{"formula": "Ba5Pa3O12", "sg": "P21/c", "case": "temperature: 300, grain: 20", "xc": "Boltzmann equation in PET-OMat, on a structure that the potential relaxed and DFT didn't", "remark": "without scattering by electrons or spins; metallic, and in good metals electrons carry most of the heat; the lattice part leaves out scattering by electrons, so may be too high", "BTE-calculated LTC along the b axis at room temperature using a machine-learning force field (MLFF) [W/mK]": 1.02, "lattice thermal conductivity κL in the c direction at room temperature from the phonon BTE with a machine learning interatomic potential [W/mK]": 0.95, "mean LTC in 20 nm grains at room temperature from Boltzmann transport calculations using a machine-learned force field [W/mK]": 0.774}
{"formula": "Ba3Nb2O7", "sg": "I4/mmm", "case": "temperature: 300", "xc": "Boltzmann equation in PET-OMat, on a structure that the potential relaxed and DFT didn't", "remark": "without scattering by electrons or spins; metallic, and in good metals electrons carry most of the heat; the lattice part leaves out scattering by electrons, so may be too high", "BTE-calculated LTC along the b axis at room temperature using a machine-learning force field (MLFF) [W/mK]": 4.58, "lattice thermal conductivity κL in the c direction at room temperature from the phonon BTE with a machine learning interatomic potential [W/mK]": 2.52}